{"compound": "Hg3SbI2Cl", "space_group": "Pm", "method": "r2SCAN+rVV10", "net spin moment [μ_B/atom]": 0.00}